Within PBEsol, a substitutional C impurity at the N site (site 3 of 4) in GeSi2N4 (P21/m) (1 in 16) is found to have a lattice parameter a of 7.769 Å, a cell parameter along the b axis of 2.985 Å, a cell parameter along the c axis of 7.771 Å, a mean distance between the dopant and its 3 nearest neighbours of 1.839 Å and a relative change in volume per atom of 1.236 %.
A substitutional As impurity at the S site in 2H-MoS2 (under +2% of biaxial strain in the (0001) plane, 6.25% As) was studied in PBE+D3(BJ), where its lattice parameter a equals 3.211 Å, its cell parameter along the c axis equals 11.83 Å, its mean distance between the dopant and its 3 nearest neighbours equals 2.532 Å and its relative change in volume per atom equals -1.327 %.
NiFe (R-3m) was studied in PBEsol, where its lattice parameter a equals 2.470 Å, its cell parameter along the c axis equals 12.21 Å, its mass per unit volume equals 8.845 g/cm^3, its average nearest-neighbor distance ⟨d_NN⟩ equals 2.470 Å and its smallest interatomic separation equals 2.470 Å. When NiFe (tetrataenite, P4/mmm) is measured, the density is 8.275 g/cm³ (calculated from cell).
Within PBEsol, Si substituting for Ga (site 2 of 2) in Ga2AlN3 (P63mc) (1 in 16) is found to have a lattice parameter a of 3.158 Å, a cell parameter along the c axis of 15.38 Å, a mean distance between the dopant and its 4 nearest neighbours of 1.788 Å and a relative change in volume per atom of -0.035 %.